First-principles data

| crystal | symmetry | case | theory | workfunction [eV] | expt. |
|---|---|---|---|---|---|
| rhombohedral LaIr3(10-11) slab | R-3m | Ir termination above La | r²SCAN | 3.43 | - |
| orthorhombic V2P(100) slab | Pnma | V termination above V | r²SCAN | 4.18 | - |
| tetragonal TiRh4In3(101) slab | I4/mmm | a half layer of Rh termination above In, Rh and Ti | r²SCAN | 4.38 | - |
| hexagonal Zr6CuTe2(0001) slab | P-62m | Zr3Te2 termination above Zr3Cu | r²SCAN | 3.40 | - |
| rhombohedral Cu2Cr3GeS8(01-12) slab | R-3m | a half layer of Cu termination above CrGeS4 | r²SCAN | 5.76 | - |
| hexagonal Mg5Pd2(0001) slab | P63/mmc | 3 Mg termination above Mg3Pd4 | r²SCAN | 3.32 | - |
| trigonal TlCrTe2(0001) slab | P-3m1 | a half layer of Tl termination above Te | r2SCAN+rVV10 | 3.39 | - |
| Rh7Bi4S4 | C2/m | (001) surface, ending in half a plane of Rh over Rh and 2 S | r²SCAN | 4.58 | - |
| YMg2 Laves phase(10-10) slab | - | a half layer of Mg termination above 2 Mg and Y2Mg | r²SCAN | 3.59 | - |
| hexagonal Ir(0001) slab | P63/mmc | Ir termination above Ir | r²SCAN | 5.50 | Ir (Fm-3m): work function 5.27 eV (thermionic) |
| tetragonal ScHf2Fe3(100) slab | P4/mmm | ScHf2 termination above 3 Fe | r²SCAN | 3.92 | - |
| cubic Zr6AuBi(110) slab | Pm-3 | a half layer of AuBi termination above 2 Zr | r²SCAN | 3.85 | - |
| tetragonal YGa6(201) slab | P4/nbm | Ga termination above Ga and YGa2 | r²SCAN | 4.22 | - |
| orthorhombic CoSn3(110) slab | Cmce | a half layer of Sn termination above a half layer of Sn and Sn | r²SCAN | 4.21 | - |
| tetragonal CoIr4(101) slab | I4/m | a half layer of Co termination above Ir | r²SCAN | 4.93 | - |
| Ba5Mg18Si13 | P-62m | (11-20) surface, ending in Ba over 2 Mg, 2 Si, 2 Si and 2 Mg | r²SCAN | 2.43 | - |
| FePt3O8 | P63mc | (0001) surface, ending in Fe over 4 O | r²SCAN | 7.30 | - |
| Zr3Co2CuAl3 | P-62m | (11-20) surface, ending in Zr over Co2Cu | r²SCAN | 3.84 | - |
| cubic HfNiCuIn(100) slab | F-43m | a half layer of NiCu termination above HfIn | r²SCAN | 4.26 | - |
| rhombohedral Y2Co17(11-20) slab | R-3m | 2 Co termination above Co | r²SCAN | 4.79 | - |
| orthorhombic Y6Ag5Au(100) slab | Cmmm | Y6Ag5Au termination above Y6Ag5Au | r²SCAN | 3.34 | - |
| orthorhombic Li4Si2H(010) slab | Cmmm | a half layer of Li2H termination above Li | r²SCAN | 2.38 | - |
| tetragonal La2YSi2(110) slab | P4/mbm | 2 Y termination above La | r²SCAN | 2.84 | - |
| NbO-type WN(100) slab | - | WN2 termination above W2N | r²SCAN | 4.68 | WN (phase not stated): work function 5 eV |